Simulation summary

AlHgSI (P3m1, trigonal) was studied in rVV10, where its volume equals 29.8 Å³ per atom.